r2SCAN+SOC gives C₅H₆O₂ (No. 19) a magnitude of the valence-band spin splitting of 0.00 meV and a conduction-band spin splitting of 0.00 meV.
r2SCAN+SOC gives Cs6U5O12(AsO4)4 (P-1) a magnitude of the valence-band spin splitting of 0.00 meV, a spin-splitting coefficient α_VB of 0.00 eV Å, a conduction-band spin splitting of 0.00 meV and a conduction band spin splitting parameter α_c of 0.00 eV Å.
r2SCAN+SOC gives CuNbS₂ (No. 194) a magnitude of the valence-band spin splitting of 0.00 meV, a spin-splitting coefficient α_VB of 0.00 eV Å, a conduction-band spin splitting of 0.00 meV and a conduction band spin splitting parameter α_c of 0.00 eV Å.
r2SCAN+SOC predicts that BaIr₄In₂Ge₄ (No. 121) has a magnitude of the valence-band spin splitting of 51 meV, a spin-splitting coefficient α_VB of 0.75 eV Å and a conduction-band spin splitting of 90 meV.
r2SCAN+SOC gives CsK(H₆TeO₆)(SO₄) (No. 14) a magnitude of the valence-band spin splitting of 0.00 meV, a spin-splitting coefficient α_VB of 0.00 eV Å, a conduction-band spin splitting of 0.00 meV and a conduction band spin splitting parameter α_c of 0.00 eV Å.
r2SCAN+SOC predicts that bismuth niobate (BiNbO₄) (No. 15) has a magnitude of the valence-band spin splitting of 0.00 meV, a spin-splitting coefficient α_VB of 0.00 eV Å, a conduction-band spin splitting of 0.00 meV and a conduction band spin splitting parameter α_c of 0.00 eV Å.
r2SCAN+SOC gives Sr₂LaF₇ (No. 160) a magnitude of the valence-band spin splitting of 4 meV and a conduction-band spin splitting of 48 meV.
r2SCAN+SOC predicts that AcWO₄F (No. 12) has a magnitude of the valence-band spin splitting of 0.00 meV, a spin-splitting coefficient α_VB of 0.00 eV Å, a conduction-band spin splitting of 0.00 meV and a conduction band spin splitting parameter α_c of 0.00 eV Å.
r2SCAN+SOC predicts that CsBiZn₂Cl₈ (No. 148) has a magnitude of the valence-band spin splitting of 0.00 meV, a spin-splitting coefficient α_VB of 0.00 eV Å, a conduction-band spin splitting of 0.00 meV and a conduction band spin splitting parameter α_c of 0.00 eV Å.
r2SCAN+SOC predicts that C₈H₂₄AlGe₂P (No. 2) has a magnitude of the valence-band spin splitting of 0.00 meV, a spin-splitting coefficient α_VB of 0.00 eV Å, a conduction-band spin splitting of 0.00 meV and a conduction band spin splitting parameter α_c of 0.00 eV Å.
r2SCAN+SOC predicts that K2TiI4Cl2 (C2/m) has a magnitude of the valence-band spin splitting of 0.00 meV, a spin-splitting coefficient α_VB of 0.00 eV Å, a conduction-band spin splitting of 0.00 meV and a conduction band spin splitting parameter α_c of 0.00 eV Å.
r2SCAN+SOC gives SrSnTeO₆ (No. 163) a magnitude of the valence-band spin splitting of 0.00 meV, a spin-splitting coefficient α_VB of 0.00 eV Å, a conduction-band spin splitting of 0.00 meV and a conduction band spin splitting parameter α_c of 0.00 eV Å.
r2SCAN+SOC predicts that Rb₂Ag₂ThS₄ (No. 12) has a magnitude of the valence-band spin splitting of 0.00 meV, a spin-splitting coefficient α_VB of 0.00 eV Å, a conduction-band spin splitting of 0.00 meV and a conduction band spin splitting parameter α_c of 0.00 eV Å.
r2SCAN+SOC predicts that CsTl2SF (P21/m) has a magnitude of the valence-band spin splitting of 0.00 meV, a spin-splitting coefficient α_VB of 0.00 eV Å, a conduction-band spin splitting of 0.00 meV and a conduction band spin splitting parameter α_c of 0.00 eV Å.
r2SCAN+SOC gives SrSbS3 (C2/m) a magnitude of the valence-band spin splitting of 0.00 meV, a spin-splitting coefficient α_VB of 0.00 eV Å, a conduction-band spin splitting of 0.00 meV and a conduction band spin splitting parameter α_c of 0.00 eV Å.
r2SCAN+SOC gives C₂₄H₃₂N₂O₄ (No. 2) a magnitude of the valence-band spin splitting of 0.00 meV, a spin-splitting coefficient α_VB of 0.00 eV Å, a conduction-band spin splitting of 0.00 meV and a conduction band spin splitting parameter α_c of 0.00 eV Å.
r2SCAN+SOC predicts that Rb₂(H₆TeO₆)(SO₄) (No. 14) has a magnitude of the valence-band spin splitting of 0.00 meV, a spin-splitting coefficient α_VB of 0.00 eV Å, a conduction-band spin splitting of 0.00 meV and a conduction band spin splitting parameter α_c of 0.00 eV Å.
r2SCAN+SOC predicts that Li₅AgCl₆ (No. 12) has a magnitude of the valence-band spin splitting of 0.00 meV, a spin-splitting coefficient α_VB of 0.00 eV Å, a conduction-band spin splitting of 0.00 meV and a conduction band spin splitting parameter α_c of 0.00 eV Å.
r2SCAN+SOC predicts that Ba₂PdHfO₆ (No. 225) has a magnitude of the valence-band spin splitting of 0.00 meV, a spin-splitting coefficient α_VB of 0.00 eV Å, a conduction-band spin splitting of 0.00 meV and a conduction band spin splitting parameter α_c of 0.00 eV Å.
r2SCAN+SOC gives Rb3Br2Cl (P-3m1) a magnitude of the valence-band spin splitting of 0.00 meV, a spin-splitting coefficient α_VB of 0.00 eV Å, a conduction-band spin splitting of 0.00 meV and a conduction band spin splitting parameter α_c of 0.00 eV Å.
r2SCAN+SOC predicts that C₅H₉NO₂PbS (No. 4) has a magnitude of the valence-band spin splitting of 9 meV and a conduction-band spin splitting of 120 meV.
r2SCAN+SOC predicts that CsSrHF₂ (No. 123) has a magnitude of the valence-band spin splitting of 0.00 meV, a spin-splitting coefficient α_VB of 0.00 eV Å, a conduction-band spin splitting of 0.00 meV and a conduction band spin splitting parameter α_c of 0.00 eV Å.
r2SCAN+SOC predicts that BiMoO4F (P21/c) has a magnitude of the valence-band spin splitting of 0.00 meV, a spin-splitting coefficient α_VB of 0.00 eV Å, a conduction-band spin splitting of 0.00 meV and a conduction band spin splitting parameter α_c of 0.00 eV Å.
r2SCAN+SOC predicts that sodium nitrite (NaNO₂) (No. 44) has a magnitude of the valence-band spin splitting of 0.00 meV and a conduction-band spin splitting of 1 meV.
r2SCAN+SOC predicts that C₁₀H₁₆Cl₂Si₂ (No. 14) has a magnitude of the valence-band spin splitting of 0.00 meV, a spin-splitting coefficient α_VB of 0.00 eV Å, a conduction-band spin splitting of 0.00 meV and a conduction band spin splitting parameter α_c of 0.00 eV Å.
r2SCAN+SOC predicts that Na₇In₃Se₈ (No. 2) has a magnitude of the valence-band spin splitting of 0.00 meV, a spin-splitting coefficient α_VB of 0.00 eV Å, a conduction-band spin splitting of 0.00 meV and a conduction band spin splitting parameter α_c of 0.00 eV Å.
r2SCAN+SOC gives SrAl₂SiS₆ (No. 15) a magnitude of the valence-band spin splitting of 0.00 meV, a spin-splitting coefficient α_VB of 0.00 eV Å, a conduction-band spin splitting of 0.00 meV and a conduction band spin splitting parameter α_c of 0.00 eV Å.
r2SCAN+SOC gives La₃BiO₇ (No. 63) a magnitude of the valence-band spin splitting of 0.00 meV, a spin-splitting coefficient α_VB of 0.00 eV Å, a conduction-band spin splitting of 0.00 meV and a conduction band spin splitting parameter α_c of 0.00 eV Å.
r2SCAN+SOC predicts that RbBaTaS₄ (No. 62) has a magnitude of the valence-band spin splitting of 0.00 meV, a spin-splitting coefficient α_VB of 0.00 eV Å, a conduction-band spin splitting of 0.00 meV and a conduction band spin splitting parameter α_c of 0.00 eV Å.
r2SCAN+SOC gives KInCl₂F₂ (No. 123) a magnitude of the valence-band spin splitting of 0.00 meV, a spin-splitting coefficient α_VB of 0.00 eV Å, a conduction-band spin splitting of 0.00 meV and a conduction band spin splitting parameter α_c of 0.00 eV Å.
r2SCAN+SOC predicts that Cs2NaAsCl6 (Fm-3m) has a magnitude of the valence-band spin splitting of 0.00 meV, a spin-splitting coefficient α_VB of 0.00 eV Å, a conduction-band spin splitting of 0.00 meV and a conduction band spin splitting parameter α_c of 0.00 eV Å.
r2SCAN+SOC gives Na2CeCdO4 (P2/m) a magnitude of the valence-band spin splitting of 0.00 meV, a spin-splitting coefficient α_VB of 0.00 eV Å, a conduction-band spin splitting of 0.00 meV and a conduction band spin splitting parameter α_c of 0.00 eV Å.